First-principles data

| Compound | Symmetry | Functional | Optical transition energy (median) [eV] | Excess enthalpy over a mechanical mixture of I-4 SnGe6Si and I-4 SnC6Si [meV per atom] |
|---|---|---|---|---|
| SnGe2C4Si | I-4, tetragonal | HSE | 7.588 | -193.0 |